Relaxed structures from a DFT study of an O dangling bond (backed by one Si) near the interface of SiO2 on Si0.75Ge0.25(001) strained to Si

They can include metastable forms and reference structures, such as a clean host or a free molecule. Learned potentials proposed many of the starting structures, and made any amorphous part.

A reaction's end (Ge20H7O69Si113, charge +1), relaxed in r2SCAN:
209
Lattice="10.8886 0 0 0 10.8886 0 0.5327 0.1803 30.2467" pbc="T T T"
O 2.808 8.203 0.156
O 8.319 2.712 0.266
Si 4.402 4.112 0.589
Si 1.648 7.104 0.565
Si 3.936 9.324 0.602
Si 1.271 1.282 0.677
Si 7.442 7.375 0.738
Si 9.134 9.106 0.716
Si 7.242 1.564 0.754
Si 9.428 3.79 0.838
Si 2.812 5.414 1.827
Si 5.575 8.204 1.931
Si 2.819 0.048 1.952
Si 5.666 2.774 2.043
Si 8.299 5.53 1.975
Si 0.084 8.206 1.955
Si 8.291 10.846 2.093
Si 0.05 2.611 2.166
Si 4.193 6.777 3.235
Si 4.204 1.406 3.307
Si 1.498 4.077 3.299
Si 1.463 9.558 3.317
Si 6.979 4.152 3.385
Si 9.69 6.812 3.364
Si 6.846 9.55 3.394
Si 9.61 1.285 3.499
Si 2.86 8.174 4.649
Si 2.865 2.761 4.707
Ge 5.519 5.455 4.743
Si 8.288 8.189 4.714
Si 8.299 2.759 4.779
Ge 0.134 5.414 4.752
Ge 0.117 10.82 4.835
Ge 5.499 10.915 4.78
Ge 1.507 1.395 6.139
Si 4.18 4.082 6.144
Ge 1.525 6.835 6.119
Ge 6.932 6.84 6.139
Si 4.147 9.504 6.126
Ge 6.919 1.408 6.166
Si 9.655 4.064 6.166
Si 9.602 9.482 6.182
Si 2.857 5.447 7.545
Si 8.294 5.43 7.526
Si 5.53 8.196 7.532
Si 10.996 8.154 7.536
Si 2.835 10.873 7.535
Si 11.002 2.726 7.561
Si 5.537 2.761 7.553
Si 8.281 10.888 7.552
Si 4.172 1.384 8.867
Si 9.625 1.372 8.915
Si 1.502 4.069 8.891
Si 6.938 4.085 8.898
Si 4.192 6.831 8.908
Si 9.639 6.793 8.879
Si 1.468 9.515 8.887
Si 6.904 9.535 8.892
Si 8.281 8.161 10.231
Si 2.868 2.738 10.284
Si 8.284 2.746 10.306
Ge 5.561 5.441 10.303
Ge 10.992 5.405 10.282
Si 2.836 8.198 10.29
Ge 5.511 10.912 10.278
Ge 10.983 10.861 10.306
Ge 1.518 1.371 11.687
Ge 6.872 1.418 11.709
Si 4.206 4.068 11.699
Si 9.642 4.065 11.71
Ge 1.5 6.79 11.682
Ge 6.963 6.832 11.706
Si 9.582 9.473 11.651
Si 4.151 9.569 11.687
Si 10.92 8.102 13.024
Si 5.541 8.238 13.016
Si 8.204 10.821 12.999
Si 11.021 2.716 13.068
Si 2.896 5.429 13.087
Si 8.321 5.43 13.115
Si 5.522 2.783 13.18
Si 2.844 10.904 13.15
Si 9.581 1.289 14.261
Si 1.405 9.43 14.325
Si 1.537 4.054 14.423
Si 4.252 6.885 14.383
Si 6.865 9.529 14.446
Si 6.962 4.135 14.52
Si 9.632 6.8 14.516
Si 4.168 1.419 14.572
Si 10.879 10.753 15.599
Si 8.359 2.651 15.726
Si 2.79 8.159 15.714
Ge 11.073 5.407 15.839
Si 8.257 8.221 15.826
Ge 5.757 5.746 15.859
Ge 5.562 10.919 15.925
Si 3.007 2.97 15.966
O 1.053 0.917 16.269
Si 10.062 3.615 17.009
Si 4.193 4.604 17.096
Si 1.798 6.579 17.14
Si 3.941 9.611 17.108
Si 9.406 9.76 17.122
Si 7.278 1.166 17.182
Si 0.794 1.993 17.46
O 2.302 2.614 17.459
Ge 6.929 7.176 17.519
O 3.011 5.607 17.653
O 8.35 10.906 17.66
H 3.001 10.538 17.797
O 5.007 3.979 18.35
H 9.622 3.987 18.364
O 1.091 7.229 18.445
O 9.979 8.968 18.432
O 6.783 2.014 18.478
Si 5.322 8.561 18.63
O 11.176 1.151 18.741
Si 6.294 3.411 19.142
O 7.526 4.477 19.166
O 9.583 6.418 19.186
Si 10.621 7.678 19.194
Si 8.007 6.023 19.404
O 5.921 9.853 19.457
O 4.734 7.52 19.753
Si 10.916 1.231 20.344
O 5.793 3.133 20.627
O 9.326 1.167 20.707
O 11.032 8.146 20.678
O 0.675 2.623 20.802
O 4.658 0.787 21.029
O 7.753 6.344 20.98
Si 5.634 10.398 20.971
O 0.708 10.785 20.981
O 3.227 2.921 21.333
Si 4.538 7.651 21.37
Si 4.702 2.333 21.516
O 1.563 4.951 21.626
Si 10.947 9.45 21.64
O 7.046 10.859 21.574
O 3.015 7.243 21.708
Si 8.595 0.257 21.849
Si 1.731 3.329 21.816
O 4.916 9.181 21.772
O 9.37 9.727 21.905
O 5.511 6.655 22.175
Si 7.009 6.114 22.415
Si 2.317 6.043 22.553
O 7.009 4.555 22.867
O 5.268 2.505 23.02
O 0.813 9.16 23.026
O 8.722 1.01 23.263
O 1.388 2.911 23.325
O 3.487 5.239 23.323
O 7.675 6.987 23.605
O 1.345 6.679 23.669
H 2.006 2.231 23.824
Si 6.228 3.512 23.85
Si 0.667 8.045 24.186
H 2.77 1.454 24.361
O 10.011 7.737 24.455
Si 8.105 1.234 24.73
O 7.238 2.599 24.722
O 5.356 4.388 24.891
Si 3.933 5.147 24.86
Si 8.577 7.226 24.925
O 7.208 10.822 25.147
O 4.102 6.635 25.477
O 1.328 8.587 25.541
O 2.785 4.326 25.622
O 9.347 1.429 25.746
O 8.711 5.817 25.735
O 7.97 8.376 25.905
O 5.452 8.874 25.96
Si 6.907 9.575 26.142
H 2.804 10.593 26.055
O 0.766 2.709 26.378
Si 4.557 7.682 26.615
Si 2.143 9.428 26.652
Si 2.05 3.579 26.82
Si 10.175 2.248 26.854
O 9.356 3.611 27.217
Si 8.97 5.189 27.201
O 3.258 8.399 27.275
O 3.122 2.607 27.552
O 5.308 4.149 27.642
O 5.403 6.838 27.732
O 6.964 10.192 27.655
O 1.11 9.953 27.799
O 1.63 4.737 27.875
O 10.187 6.034 27.899
O 5.387 1.451 27.96
O 10.367 1.209 28.103
O 7.614 5.372 28.065
Si 4.569 2.82 28.215
Si 6.026 5.455 28.297
Si 6.166 0.238 28.698
Si 0.574 5.539 28.769
Si 11.025 10.777 28.78
O 9.903 9.761 29.397
O 1.368 6.759 29.49
O 5.111 10.201 29.522
H 7.69 7.312 29.554
O 7.216 0.936 29.711
O 4.414 3.115 29.816
H 2.325 2.406 29.934
O 10.888 4.517 29.88
O 5.755 5.38 29.914
O 0.937 0.335 30.121

A reaction's end (Ge20H7O69Si113, charge +1), relaxed in r2SCAN:
209
Lattice="10.8886 0 0 0 10.8886 0 0.5327 0.1803 30.2467" pbc="T T T"
O 2.82 8.201 0.135
O 8.34 2.71 0.226
Si 4.401 4.119 0.646
Si 1.665 7.105 0.588
Si 3.939 9.322 0.626
Si 1.291 1.285 0.716
Si 7.257 1.573 0.75
Si 7.455 7.381 0.747
Si 9.141 9.108 0.74
Si 9.454 3.78 0.819
Si 2.816 5.424 1.847
Si 8.333 5.528 1.949
Si 5.586 8.209 1.934
Si 2.836 0.044 1.968
Si 5.691 2.772 2.046
Si 0.1 8.209 1.952
Si 8.294 10.857 2.084
Si 0.055 2.619 2.172
Si 4.223 1.409 3.32
Si 1.506 4.08 3.316
Si 4.211 6.785 3.255
Si 1.474 9.558 3.334
Si 7.01 4.159 3.384
Si 9.706 6.811 3.363
Si 6.856 9.558 3.399
Si 9.618 1.285 3.508
Si 2.876 8.181 4.647
Si 2.884 2.768 4.703
Ge 5.544 5.455 4.733
Si 8.304 8.195 4.698
Ge 5.516 0.03 4.784
Si 8.318 2.764 4.77
Ge 0.145 5.422 4.754
Ge 0.131 10.829 4.831
Ge 1.527 1.405 6.142
Si 4.199 4.088 6.146
Ge 1.542 6.844 6.123
Ge 6.953 6.849 6.136
Si 4.16 9.509 6.133
Ge 6.938 1.419 6.168
Si 9.668 4.069 6.171
Si 9.616 9.485 6.18
Si 0.134 2.736 7.549
Si 5.555 2.767 7.541
Si 8.311 5.44 7.514
Si 2.877 5.456 7.531
Si 5.551 8.204 7.519
Si 11.01 8.164 7.523
Si 2.853 10.884 7.525
Si 8.3 10.895 7.537
Si 4.195 1.392 8.866
Si 9.646 1.38 8.907
Si 1.521 4.082 8.886
Si 6.956 4.094 8.891
Si 4.211 6.841 8.901
Si 9.658 6.803 8.875
Si 1.483 9.526 8.878
Si 6.924 9.545 8.887
Si 8.303 8.175 10.215
Si 2.889 2.751 10.262
Si 8.306 2.756 10.282
Ge 5.58 5.45 10.281
Ge 11.012 5.417 10.266
Si 2.857 8.213 10.264
Ge 5.536 10.922 10.266
Ge 11.002 10.87 10.288
Si 9.604 9.486 11.642
Ge 1.54 1.382 11.672
Ge 6.907 1.424 11.703
Si 4.226 4.08 11.685
Si 9.661 4.074 11.693
Ge 1.519 6.812 11.668
Ge 6.982 6.843 11.689
Si 4.171 9.579 11.673
Si 11.043 2.73 13.037
Si 10.946 8.125 13.009
Si 5.562 8.25 12.988
Si 8.245 10.837 12.996
Si 8.341 5.441 13.086
Si 2.919 5.451 13.055
Si 2.865 10.916 13.127
Si 5.544 2.793 13.151
Si 9.631 1.303 14.268
Si 1.425 9.458 14.324
Si 1.556 4.075 14.385
Si 4.27 6.906 14.365
Si 6.883 9.539 14.424
Si 4.193 1.427 14.55
Si 6.982 4.144 14.492
Si 9.651 6.811 14.488
Si 10.9 10.756 15.62
Si 8.371 2.66 15.701
Si 2.81 8.176 15.703
Ge 11.097 5.425 15.802
Ge 5.772 5.75 15.825
Si 8.262 8.214 15.797
Si 3.033 2.997 15.907
Ge 5.585 10.928 15.904
O 1.047 0.827 16.456
Si 10.071 3.638 16.968
Si 4.21 4.617 17.056
Si 1.819 6.582 17.112
Si 3.966 9.626 17.101
Si 9.401 9.742 17.089
Si 7.304 1.165 17.155
O 2.33 2.667 17.416
Si 0.823 2.061 17.471
Ge 6.933 7.176 17.491
O 3.032 5.613 17.648
O 8.38 10.913 17.664
H 3.05 10.546 17.831
O 5.007 3.975 18.33
H 9.65 4.01 18.332
O 1.104 7.204 18.443
O 9.992 8.969 18.425
O 6.801 2.003 18.473
Si 5.349 8.565 18.604
O 0.422 1.45 18.922
Si 6.306 3.411 19.093
O 7.533 4.473 19.17
O 9.583 6.408 19.191
Si 10.624 7.662 19.155
Si 7.995 6.033 19.367
O 5.956 9.843 19.48
O 4.759 7.535 19.761
Si 10.894 1.243 20.439
O 5.796 3.134 20.598
O 9.296 1.166 20.725
O 11.029 8.107 20.666
O 4.628 0.784 21.018
O 7.735 6.346 20.963
Si 5.63 10.401 20.963
O 0.666 10.755 20.982
O 0.574 2.522 21.284
O 3.222 2.929 21.319
Si 4.568 7.67 21.361
Si 4.727 2.329 21.471
Si 10.895 9.406 21.608
O 7.002 10.918 21.627
O 1.556 4.975 21.689
O 3.034 7.272 21.718
Si 1.79 3.391 21.81
O 4.919 9.197 21.794
Si 8.568 0.234 21.85
O 9.313 9.686 21.852
O 5.503 6.662 22.204
Si 7.013 6.119 22.396
Si 2.331 6.116 22.575
O 6.995 4.553 22.854
O 5.204 2.533 23.004
O 0.75 9.164 23.017
O 8.782 0.952 23.282
O 3.455 5.235 23.347
O 1.685 2.994 23.51
O 7.693 6.967 23.598
O 1.343 6.707 23.69
H 0.932 2.476 23.831
Si 6.223 3.503 23.821
Si 0.643 8.077 24.205
H 2.141 3.496 24.306
O 10.006 7.735 24.497
Si 8.097 1.194 24.725
O 7.224 2.557 24.657
O 5.35 4.364 24.887
Si 3.943 5.129 24.881
Si 8.562 7.215 24.942
O 7.191 10.793 25.13
O 2.728 4.156 25.471
O 1.349 8.643 25.519
O 4.014 6.561 25.583
O 9.34 1.443 25.734
O 8.708 5.805 25.741
O 7.941 8.363 25.907
O 5.425 8.826 25.927
Si 6.869 9.557 26.148
H 2.83 10.607 26.083
O 0.753 2.693 26.307
Si 4.538 7.672 26.661
Si 2.142 9.453 26.676
Si 2.016 3.568 26.843
Si 10.153 2.243 26.875
O 9.375 3.624 27.201
Si 8.961 5.2 27.226
O 3.242 8.41 27.286
O 3.103 2.637 27.56
O 5.251 4.181 27.638
O 6.905 10.204 27.632
O 1.597 4.817 27.744
O 5.409 6.849 27.753
O 1.094 9.983 27.783
O 10.168 6.053 27.917
O 5.356 1.468 27.958
O 10.383 1.218 28.099
O 7.589 5.344 28.051
Si 4.558 2.839 28.256
Si 6.009 5.455 28.335
Si 6.144 0.255 28.717
Si 0.572 5.554 28.774
Si 11.025 10.782 28.816
O 9.904 9.769 29.399
O 1.398 6.741 29.484
O 5.095 10.214 29.524
H 7.702 7.334 29.556
O 7.223 0.964 29.676
O 4.404 3.139 29.834
O 10.926 4.452 29.812
O 5.755 5.375 29.933
H 2.334 2.399 29.955
O 0.958 0.35 30.118

A reaction's end (Ge20H7O69Si113, charge +1), relaxed in r2SCAN:
209
Lattice="10.8886 0 0 0 10.8886 0 0.5327 0.1803 30.2467" pbc="T T T"
O 2.811 8.219 0.125
O 8.318 2.731 0.251
Si 4.388 4.122 0.639
Si 1.652 7.126 0.578
Si 3.933 9.342 0.608
Si 1.283 1.312 0.715
Si 9.136 9.13 0.736
Si 7.243 1.59 0.777
Si 9.423 3.808 0.847
Si 7.45 7.401 0.75
Si 2.804 5.437 1.836
Si 5.575 8.226 1.927
Si 2.829 0.06 1.96
Si 8.307 5.55 1.973
Si 0.09 8.223 1.951
Si 5.669 2.784 2.058
Si 8.288 10.868 2.094
Si 0.044 2.639 2.174
Si 4.201 6.796 3.247
Si 4.21 1.415 3.328
Si 1.499 4.095 3.316
Si 1.468 9.571 3.33
Si 6.987 4.172 3.397
Si 9.699 6.827 3.37
Si 6.848 9.566 3.402
Si 9.614 1.298 3.512
Si 2.866 8.189 4.643
Si 2.871 2.777 4.707
Ge 5.524 5.467 4.741
Si 8.294 8.204 4.705
Ge 5.507 0.035 4.787
Si 8.306 2.772 4.772
Ge 0.136 5.431 4.756
Ge 0.124 10.837 4.832
Ge 1.518 1.409 6.145
Ge 1.536 6.85 6.124
Ge 6.943 6.854 6.139
Si 4.151 9.511 6.134
Ge 6.931 1.423 6.17
Si 4.187 4.093 6.153
Si 9.659 4.073 6.172
Si 9.609 9.492 6.183
Si 5.547 2.769 7.544
Si 8.3 5.441 7.515
Si 2.865 5.459 7.536
Si 5.541 8.205 7.522
Si 11.002 8.166 7.525
Si 2.843 10.884 7.526
Si 8.292 10.898 7.54
Si 11.011 2.737 7.551
Si 4.186 1.389 8.866
Si 9.638 1.378 8.912
Si 1.512 4.078 8.888
Si 6.949 4.092 8.895
Si 4.204 6.839 8.905
Si 9.651 6.8 8.876
Si 1.477 9.523 8.883
Si 6.916 9.544 8.889
Si 8.294 8.169 10.215
Si 2.881 2.746 10.264
Si 8.3 2.752 10.288
Ge 5.571 5.444 10.285
Ge 11.001 5.41 10.267
Si 2.85 8.208 10.27
Ge 5.524 10.916 10.266
Ge 10.994 10.866 10.291
Si 9.597 9.476 11.642
Ge 1.536 1.374 11.674
Ge 6.895 1.417 11.7
Si 4.218 4.072 11.689
Si 9.658 4.065 11.701
Ge 1.513 6.798 11.668
Ge 6.977 6.834 11.691
Si 4.166 9.571 11.68
Si 11.042 2.717 13.045
Si 10.939 8.108 13.006
Si 5.556 8.236 12.994
Si 8.23 10.826 12.987
Si 2.909 5.435 13.063
Si 8.335 5.432 13.09
Si 2.858 10.906 13.133
Si 5.535 2.781 13.154
Si 9.62 1.283 14.256
Si 1.419 9.435 14.319
Si 1.558 4.054 14.404
Si 4.263 6.888 14.369
Si 6.883 9.526 14.424
Si 6.981 4.126 14.492
Si 9.652 6.795 14.492
Si 4.185 1.419 14.558
Si 10.9 10.746 15.605
Si 8.379 2.646 15.696
Si 2.8 8.157 15.705
Ge 11.09 5.402 15.814
Ge 5.761 5.72 15.826
Si 8.28 8.216 15.797
Si 3.028 2.973 15.942
Ge 5.585 10.918 15.9
O 1.068 0.864 16.358
Si 10.072 3.613 16.987
Si 7.308 1.155 17.143
Si 4.206 4.599 17.087
Si 1.81 6.564 17.12
Si 3.959 9.616 17.088
Si 9.416 9.744 17.107
O 2.323 2.635 17.45
Si 0.818 2.016 17.467
Ge 6.937 7.158 17.467
O 3.029 5.605 17.662
O 8.372 10.899 17.666
H 3.048 10.527 17.837
H 9.629 3.989 18.344
O 6.808 2.009 18.449
O 5.012 3.989 18.374
O 9.986 8.96 18.447
O 1.09 7.186 18.45
Si 5.348 8.541 18.571
O 0.375 1.265 18.837
Si 6.313 3.395 19.111
O 7.53 4.473 19.214
O 9.568 6.41 19.236
Si 10.622 7.655 19.176
Si 7.979 6.038 19.361
O 5.952 9.789 19.485
O 4.733 7.488 19.718
Si 10.919 1.192 20.396
O 5.838 3.059 20.611
O 9.32 1.097 20.707
O 11.049 8.087 20.685
O 7.656 6.403 20.953
Si 5.656 10.34 20.975
O 0.705 10.725 20.997
O 4.659 0.716 21.063
O 0.62 2.526 21.09
O 3.27 2.912 21.258
Si 4.508 7.632 21.296
Si 4.735 2.279 21.477
Si 10.943 9.386 21.638
O 7.042 10.808 21.633
O 2.996 7.182 21.682
O 1.579 4.838 21.827
O 4.942 9.104 21.79
Si 8.602 0.196 21.857
Si 1.822 3.209 21.901
O 9.368 9.661 21.923
O 5.403 6.524 22.178
Si 7.009 6.092 22.392
Si 2.27 6.06 22.585
O 6.987 4.538 22.843
H 4.501 5.808 22.856
O 5.239 2.498 23.006
O 0.817 9.098 23.032
O 8.774 0.968 23.262
O 1.903 2.675 23.42
O 3.634 5.38 23.355
O 7.587 6.981 23.608
Si 6.242 3.465 23.827
O 1.387 6.662 23.761
H 1.151 2.653 24.018
Si 0.625 8.029 24.225
O 9.969 7.662 24.381
Si 8.138 1.204 24.722
O 7.268 2.571 24.674
O 5.377 4.348 24.882
Si 8.531 7.216 24.922
Si 3.996 5.141 25.001
O 7.222 10.816 25.135
O 4.177 6.627 25.549
O 2.741 4.356 25.565
O 1.231 8.57 25.595
O 9.38 1.438 25.725
O 8.667 5.812 25.726
O 7.97 8.391 25.888
O 5.456 8.895 25.988
H 2.763 10.546 25.988
Si 6.914 9.598 26.171
O 0.763 2.746 26.289
Si 4.581 7.721 26.692
Si 2.102 9.427 26.668
Si 2.03 3.613 26.822
Si 10.183 2.266 26.856
O 9.361 3.627 27.179
Si 8.957 5.203 27.21
O 3.232 8.402 27.261
O 3.128 2.651 27.502
O 5.252 4.222 27.63
O 6.968 10.247 27.652
O 1.597 4.777 27.833
O 5.423 6.89 27.8
O 1.113 9.997 27.806
O 5.382 1.496 27.95
O 10.18 6.057 27.87
O 10.412 1.246 28.089
O 7.598 5.363 28.055
Si 4.561 2.861 28.229
Si 6.021 5.479 28.352
Si 6.156 0.281 28.719
Si 0.555 5.57 28.782
Si 11.03 10.807 28.818
O 9.899 9.799 29.398
O 1.371 6.775 29.479
O 5.096 10.224 29.499
H 7.706 7.342 29.56
O 7.209 0.983 29.707
O 4.397 3.156 29.81
O 10.862 4.517 29.842
H 2.325 2.421 29.947
O 5.77 5.375 29.947
O 0.949 0.37 30.131

A reaction's end (Ge20H7O69Si113, charge +1), relaxed in r2SCAN:
209
Lattice="10.8886 0 0 0 10.8886 0 0.5327 0.1803 30.2467" pbc="T T T"
O 2.812 8.209 0.159
O 8.32 2.717 0.271
Si 4.403 4.114 0.571
Si 1.652 7.107 0.554
Si 3.941 9.33 0.594
Si 1.269 1.281 0.658
Si 7.441 7.377 0.735
Si 9.131 9.109 0.712
Si 7.245 1.568 0.752
Si 9.428 3.799 0.837
Si 2.818 5.418 1.821
Si 2.82 0.054 1.943
Si 0.085 8.209 1.949
Si 5.578 8.209 1.93
Si 5.663 2.778 2.037
Si 8.296 5.535 1.978
Si 8.295 10.85 2.094
Si 0.058 2.616 2.156
Si 4.195 6.782 3.229
Si 4.204 1.409 3.301
Si 1.502 4.082 3.291
Si 1.465 9.562 3.307
Si 6.975 4.155 3.381
Si 9.693 6.817 3.36
Si 6.849 9.555 3.392
Si 9.617 1.293 3.491
Si 2.863 8.179 4.646
Si 2.868 2.766 4.705
Ge 0.138 5.418 4.747
Ge 5.52 5.463 4.742
Si 8.292 8.194 4.714
Ge 5.501 0.032 4.777
Si 8.301 2.764 4.775
Ge 0.122 10.825 4.83
Ge 1.511 1.399 6.135
Si 4.183 4.088 6.14
Ge 1.528 6.839 6.115
Ge 6.936 6.845 6.136
Si 4.15 9.509 6.122
Ge 6.923 1.413 6.161
Si 9.659 4.069 6.161
Si 9.608 9.489 6.178
Si 8.299 5.435 7.525
Si 2.861 5.453 7.545
Si 5.534 8.202 7.532
Si 11.002 8.16 7.535
Si 2.84 10.878 7.534
Si 11.006 2.732 7.559
Si 5.542 2.767 7.551
Si 8.285 10.894 7.551
Si 4.177 1.391 8.863
Si 9.63 1.378 8.913
Si 1.507 4.075 8.888
Si 6.943 4.091 8.895
Si 4.196 6.837 8.905
Si 9.644 6.8 8.877
Si 1.474 9.521 8.885
Si 6.909 9.541 8.89
Si 8.286 8.167 10.233
Si 2.874 2.745 10.285
Si 8.29 2.752 10.308
Ge 5.568 5.448 10.304
Ge 10.998 5.412 10.283
Si 2.842 8.204 10.291
Ge 5.518 10.919 10.279
Ge 10.989 10.868 10.307
Ge 1.524 1.378 11.686
Ge 6.878 1.426 11.709
Si 4.213 4.075 11.699
Si 9.648 4.072 11.709
Ge 1.506 6.796 11.683
Ge 6.969 6.838 11.707
Si 9.588 9.48 11.65
Si 4.158 9.575 11.686
Si 10.926 8.109 13.028
Si 5.548 8.246 13.02
Si 8.212 10.829 13.001
Si 11.028 2.724 13.072
Si 2.903 5.434 13.09
Si 8.329 5.437 13.12
Si 5.53 2.792 13.185
Si 2.851 10.911 13.152
Si 9.587 1.298 14.262
Si 1.412 9.438 14.326
Si 1.544 4.061 14.426
Si 4.258 6.891 14.384
Si 6.874 9.537 14.447
Si 6.97 4.144 14.525
Si 9.64 6.806 14.52
Si 4.174 1.427 14.571
Si 10.888 10.764 15.604
Si 8.373 2.66 15.734
Si 2.797 8.166 15.716
Ge 11.082 5.412 15.849
Si 8.266 8.23 15.831
Ge 5.766 5.758 15.864
Ge 5.57 10.928 15.928
Si 3.015 2.977 15.972
O 1.06 0.936 16.26
Si 10.076 3.619 17.022
Si 4.202 4.611 17.101
Si 1.806 6.588 17.149
Si 3.947 9.619 17.106
Si 9.419 9.769 17.13
Si 7.288 1.174 17.186
Si 0.807 1.992 17.476
O 2.315 2.617 17.459
Ge 6.939 7.187 17.524
O 3.022 5.617 17.651
O 8.356 10.911 17.656
H 3.004 10.549 17.787
O 5.026 3.985 18.341
H 9.634 3.998 18.372
O 1.101 7.244 18.447
O 9.989 8.973 18.433
O 6.795 2.024 18.475
Si 5.329 8.576 18.635
O 11.182 1.136 18.737
Si 6.31 3.423 19.143
O 7.544 4.489 19.141
O 9.594 6.43 19.18
Si 10.633 7.688 19.206
Si 8.022 6.028 19.408
O 5.924 9.878 19.439
O 4.744 7.538 19.754
Si 10.948 1.252 20.354
O 5.822 3.156 20.628
O 9.352 1.185 20.709
O 11.038 8.158 20.686
O 0.716 2.643 20.761
O 4.671 0.82 21.002
O 7.76 6.342 20.978
Si 5.643 10.432 20.957
O 0.727 10.79 20.976
O 3.246 2.978 21.286
Si 4.542 7.681 21.375
Si 4.695 2.369 21.499
O 7.064 10.877 21.545
O 1.592 4.977 21.579
Si 10.96 9.468 21.648
O 3.023 7.277 21.711
Si 8.609 0.278 21.842
O 4.924 9.214 21.758
Si 1.736 3.336 21.861
O 9.382 9.745 21.907
O 5.529 6.696 22.175
Si 7.015 6.13 22.419
Si 2.322 6.048 22.528
O 7.002 4.577 22.879
O 5.283 2.511 23.002
O 0.818 9.171 23.035
O 8.713 1.023 23.261
O 1.451 2.891 23.328
O 3.51 5.276 23.307
O 7.7 7.004 23.596
O 1.353 6.684 23.656
Si 6.221 3.519 23.847
Si 0.684 8.044 24.185
H 2.876 1.713 24.414
O 10.029 7.745 24.482
Si 8.1 1.246 24.726
O 7.233 2.61 24.726
H 3.425 1.364 24.788
Si 3.93 5.163 24.844
O 5.339 4.377 24.895
Si 8.589 7.235 24.925
O 7.201 10.833 25.148
O 4.133 6.648 25.468
O 1.356 8.582 25.541
O 2.772 4.386 25.63
O 8.704 5.823 25.736
O 9.338 1.429 25.75
O 7.969 8.382 25.902
O 5.45 8.894 25.979
Si 6.911 9.585 26.14
H 2.825 10.577 26.116
O 0.775 2.702 26.38
Si 4.569 7.683 26.618
Si 2.152 9.407 26.671
Si 10.183 2.248 26.842
Si 2.053 3.585 26.795
O 9.369 3.613 27.217
Si 8.982 5.19 27.194
O 3.264 8.375 27.297
O 3.142 2.617 27.517
O 5.339 4.149 27.642
O 5.425 6.842 27.734
O 6.981 10.198 27.657
O 1.106 9.922 27.816
O 1.635 4.71 27.895
O 10.204 6.038 27.885
O 5.395 1.454 27.96
O 10.374 1.203 28.095
O 7.638 5.376 28.08
Si 4.578 2.828 28.195
Si 6.048 5.459 28.293
Si 6.175 0.242 28.69
Si 0.582 5.538 28.759
Si 11.021 10.771 28.773
O 9.89 9.764 29.396
O 1.379 6.76 29.481
O 5.118 10.205 29.518
H 7.691 7.315 29.552
O 7.218 0.937 29.716
O 4.407 3.123 29.801
H 2.321 2.394 29.903
O 10.882 4.542 29.889
O 5.767 5.383 29.914
O 0.925 0.327 30.125
